Simulation summary

| crystal | space group | functional | remark | computed band gap [eV] | experiment |
|---|---|---|---|---|---|
| CuMn2F6 | P21/c | r2SCAN+U | - | 0.66 | - |
| NaLiGa2S4 | I-4 | HSE06 | - | 4.07 | - |
| LaYH4Cl2 | Pm, #6 | r2SCAN+rVV10 | - | 3.42 | - |
| Cs2InBi | I4_1cd, #110 | HSE06 | - | 0.81 | - |
| LaPtAl | P2_13, #198 | r²SCAN | - | 0.00 | - |
| SrSiF6 | R-3m, #166 | HSE06 | - | 9.93 | - |
| WO2 | Pmn2_1, #31 | r²SCAN | - | 0.77 | - |
| RbNaPdH2 | P4/nmm, #129 | HSE06 | - | 0.95 | - |
| Rb2O | P42/mnm | GW (G0W0 from r2SCAN) | - | 1.60 | - |
| InF | P4/nmm, #129 | r2SCAN+U | - | 0.00 | - |
| LaOs3Si2 | P6/mmm, #191 | r²SCAN | - | 0.00 | - |
| RbAlSe2 | I-4m2, #119 | HSE06 | - | 2.75 | - |
| La2Os2Zn | Immm, #71 | r²SCAN | - | 0.00 | - |
| cubic Laves phase PuRu2 | - | PBE | - | 0.00 | band gap 0 eV (MgCu2 type, metallic, no gap) |
| spinel HgAl2S4 | - | r2SCAN+rVV10 | - | 1.77 | - |
| PbS2O7 | P-1 | an optimally tuned hybrid with spin-orbit coupling | - | 7.41 | - |
| CaCo2O4 | P2_1/m, #11 | HSE06 | - | 4.10 | - |
| elpasolite Cs2NaYCl6 | - | PBE0 | - | 7.32 | - |
| Cs2NaTmO3 | C2/m, #12 | r²SCAN | 4f levels left out | 3.22 | - |
| Tl3PbF5 | P4/nmm | HSE06 | - | 3.48 | - |
| Fe2(PO4)F3 | P21 | PBE | - | 1.16 | - |
| Rb4MgI6 | Im-3m, #229 | HSE06 | - | 4.43 | - |
| CaWN2 | P6_3/mmc, #194 | HSE06 | - | 0.53 | - |
| Co2As2O7 | Cm, #8 | r2SCAN+U | - | 2.90 | - |